Computed values

the bond scission of adsorbed CHCHC that gives CCHC* and H* on iridium (211) was studied in rev-vdW-DF2 (remark: not checked against measurements), where its reaction energy (each species adsorbed separately) equals 0.35 eV.

the surface reaction SiFI(a) → SiI(a) + F(a) on the Si termination of hexagonal MoSi$_{2}$(10$\bar{1}$1) was studied in r²SCAN+rVV10//rev-vdW-DF2 (remark: not checked against measurements; the surface itself rearranges), where its reaction energy (each species adsorbed separately) equals -0.12 eV.

the reaction Ir(acac)* → Ir* + acac* on Al/Ir-terminated IrAl(110) (acac: acetylacetonate) was studied in optB88-vdW//rev-vdW-DF2 (remark: this method puts whole depositions too far uphill), where its reaction energy (each species adsorbed separately) equals 0.03 eV.

The reaction Si-O + HF → Si-F + H-O of one molecule with one Si-O bond in amorphous carbon-doped silicon oxide (SiCOH) with a methyl/Si molar ratio of one third (represented by Si$_{30}$C$_{10}$O$_{55}$H$_{30}$) (lowest found in a search over such bonds) was studied in PBE0-D3(BJ) on r²SCAN+rVV10 geometries (remark: the same calculation in r2SCAN+rVV10 missed its lab check on reaction energies; the glass is a bond-switching model), where its reaction energy (from the free gas and the empty glass, negative if favourable) equals -0.91 eV.

Within optB88-vdW//r²SCAN+rVV10, the reaction [C4H9S]* + HfI4 → I* + [C4H9S]HfI3 at a full inhibitor layer of butanethiol (bound by BuSH → C4H9S* + ½ H2; 5.7 per nm²), less one molecule per cell, on clean ruthenium (0001) surface (1.57 nm² cell) (remark: not checked against measurements; the separated products may be too high) is found to have a reaction energy (from the separated reactants to the separated products) of 0.33 eV.

the dissociation step O$_{2}$(a) → 2 O(a) over Rh(111) with an acac surface density of 1.9 nm⁻² (1.57 nm² cell, acac: acetylacetonate) was studied in optB88-vdW//rev-vdW-DF2 (remark: not checked against measurements), where its reaction energy (each species adsorbed separately) equals -2.48 eV.

the bond scission of adsorbed SiH$_{2}$ that gives SiH* and H* on molybdenum (321) was studied in optB88-vdW//rev-vdW-DF2 (remark: not checked against measurements), where its reaction energy (each species adsorbed separately) equals -0.51 eV.

The reaction BuSH → SBu* + H* (by S-H scission; BuSH = butanethiol) on amorphous WO$_{3}$, OH coverage 4.1 nm⁻² (native WOx model) (1.46 nm² cell) was studied in r²SCAN+rVV10 (remark: not checked against measurements; one patch of a glass that a learned potential made), where its reaction energy (from the separated reactants to the adsorbed products) equals -0.39 eV.

Within optB88-vdW//rev-vdW-DF2, the reaction SiC* → C* + Si* on Si-terminated MnP-type RhSi(011) (axes b < a < c) (remark: not checked against measurements; the surface itself rearranges) is found to have a reaction energy (each species adsorbed separately) of 0.04 eV.

The reaction In-O + H2O → In-OH + H-O of one molecule with one In-O bond in vitreous InGaZnO$_{4}$ (at one 2.09 Å bond picked as typical, with the attacked In bonded to 5 O, and the leaving O to 1 Ga, 1 Zn and 1 In at angles of 102° and 137° to the bond) was studied in PBE0-D3(BJ) on r²SCAN+rVV10 geometries (remark: the same calculation in r2SCAN+rVV10 missed its lab check on reaction energies; a learned potential made the glass; other bonds change too; the search is unsure in glasses with a metal; the attacked bond doesn't fully break; the search may have missed a lower form), where its reaction energy (from the free gas and the empty glass, negative if favourable) equals 1.21 eV.

Within ωB97M-V//r²SCAN+rVV10, the reaction [C2H2N3]* + Ru(EtCp)2 → EtCp* + [C2H2N3]Ru(EtCp) (Ru(EtCp)2 = bis(ethylcyclopentadienyl)ruthenium) at a full inhibitor layer of 1,2,4-triazole (bound by triazole + OH* → C2H2N3* + H2O; 3.4 per nm²) on amorphous SiO2 with 4.1 OH per nm² (1.45 nm² cell) (remark: not checked against measurements; one patch of a glass that a learned potential made; the slab has a lower form) is found to have a reaction energy (from the separated reactants to the separated products) of 2.56 eV.

The reaction O-H* + Ge2H6 → O-GeH2(GeH3)* + H2 on a-Si$_{2}$N$_{2}$O with NH$_{2}$, OH and NH surface densities of 1.7, 3.4 and 3.4 nm⁻² (1.18 nm² cell) was studied in ωB97M-V//r²SCAN+rVV10 (remark: not checked against measurements; its edge-sharing tetrahedra may be unusually reactive; one patch of a glass that a learned potential made; the slab has a lower form), where its reaction energy (from the separated reactants to the adsorbed products) equals -0.33 eV, its reaction energy (from the separated reactants to the separated products) equals -0.27 eV, its reaction energy (from the separated reactants to the separated products, with the surface annealed) equals -0.38 eV and its desorption energy of the gaseous product equals 0.06 eV.

The reaction [C2H5O]* + MoO2Cl2 → Cl* + [C2H5O]MoO2Cl at a full inhibitor layer of ethanol (bound by EtOH + OH* → C2H5O* + H2O; 4.7 per nm²), less one molecule per cell, on amorphous Ta$_{2}$O$_{5}$ with 4.7×10¹⁴ OH/cm² (1.27 nm² cell) was studied in optB88-vdW//r²SCAN+rVV10 (remark: not checked against measurements; one patch of a glass that a learned potential made; the slab has a lower form), where its reaction energy (from the separated reactants to the separated products) equals 0.18 eV.

Within optB88-vdW//r²SCAN+rVV10, the reaction Si-H* + HfCl4 → Si-Cl* + HfHCl3 on H/Si$_{0.5}$Ge$_{0.5}$(100)-(2×1) (two H per dimer, one on each atom) (1.22 nm² cell) (remark: not checked against measurements; one random arrangement of the alloy) is found to have a reaction energy (from the separated reactants to the adsorbed products) of 0.42 eV, a reaction energy (from the separated reactants to the separated products) of 1.09 eV and a desorption energy of the gaseous product of 0.67 eV.

Within RPBE//rev-vdW-DF2, the reaction SiHN(CH3)2* → N(CH3)2* + SiH* on W(110) (remark: not checked against measurements) is found to have a reaction energy (each species adsorbed separately) of -0.44 eV.

Within r²SCAN+rVV10//rev-vdW-DF2, *SiH$_{3}$SiH$_{2}$SiH$_{2}$ → *SiH$_{3}$SiH$_{2}$ + *SiH$_{2}$ on the Si-terminated (111) facet of CoSi$_{2}$ (remark: not checked against measurements; a pose with a barely broken bond is lower; a bond is so stretched that an adsorbate may be little more than its pieces) is found to have a reaction energy (each species adsorbed separately) of -1.58 eV.

the reaction Rh(cyclo[CCHCHCHCH])(CO)2* → Rh(CO)2* + cyclo[CCHCHCHCH]* on Al/Rh-terminated RhAl(110) was studied in r²SCAN+rVV10//rev-vdW-DF2 (remark: this method puts whole depositions too far uphill), where its reaction energy (each species adsorbed separately) equals 0.27 eV.

Within optB88-vdW//rev-vdW-DF2, the reaction Al(CH3CH(CH2)CH3)3I* → Al(CH3CH(CH2)CH3)2I* + CH3CH(CH2)CH3* on Al/Sc-terminated Al3Sc(111) (remark: this method puts whole depositions too far uphill; an adsorbate has partly split) is found to have a reaction energy (each species adsorbed separately) of -0.48 eV.

CH$_{3}$C(CH$_{3}$)NCCH$_{3}$* → CH$_{3}$C(CH$_{2}$)NCCH$_{3}$* + H* on the Al-terminated θ-CuAl$_{2}$(001) surface was studied in r²SCAN+rVV10//rev-vdW-DF2 (remark: not checked against measurements), where its reaction energy (each species adsorbed separately) equals 0.24 eV.

Within rev-vdW-DF2, the reaction N2* → 2 N* on Cu(111) (remark: not checked against measurements) is found to have a reaction energy (each species adsorbed separately) of 2.64 eV.

the surface reaction NO_ads → N_ads + O_ads on the Si termination of IrSi(011) (cell parameters b < a < c) was studied in rev-vdW-DF2 (remark: not checked against measurements), where its reaction energy (each species adsorbed separately) equals -0.89 eV.

Within RPBE//rev-vdW-DF2, *CHCHCHCHCH + *O → *CHCHCCHCH + *OH on Ni(111) (remark: not checked against measurements) is found to have a reaction energy (each species adsorbed separately) of 0.02 eV.

Within r²SCAN+rVV10//rev-vdW-DF2, OH* dissociation to H* and O* on the Si-terminated NiSi$_{2}$(111) surface (remark: not checked against measurements) is found to have a reaction energy (each species adsorbed separately) of 0.86 eV.

The etch step (*Si)3SiBr + Br2(g) → (*Si)2SiBr2 + *SiBr (Br2 breaking the Si-Si back bond) on Si(111) with one Br bonded to every outermost Si atom (1.15 nm² cell) was studied in RPBE//r²SCAN+rVV10 (remark: not checked against measurements; an adsorbed atom ends beneath the surface), where its reaction energy (from the separated reactants to the product, at the best site found) equals 4.31 eV.